Computed values

Stillinger-Weber (force field) gives zinc-blende ZnS ((001) biaxial strain, ε = +0.5%) an energy relative to the unstrained cell of 0.259 meV/atom and a mean in-plane stress, positive in tension of 0.415 GPa. PET-OMAD-S (machine-learned potential) predicts that In₄Ga₂P₅As (space group Pm) (+2% (100) biaxial strain, out-of-plane dimension fixed) has an energy relative to the unstrained cell of 8.352 meV/atom and a mean in-plane stress, positive in tension of 2.664 GPa. PET-OMat-S (machine-learned potential) predicts that RuNiGe2 (space group Pmc21) (+2.4% biaxial strain in the (001) plane, other dimensions held) has an energy relative to the unstrained cell of 15.89 meV/atom and a mean in-plane stress, positive in tension of 6.984 GPa. PET-OMat-S (machine-learned potential) gives Ge3Si3N8 (space group C2) (-4.5% uniaxial strain along [001], other dimensions held) an energy relative to the unstrained cell of 21.70 meV/atom and a uniaxial stress, positive in tension of -14.81 GPa.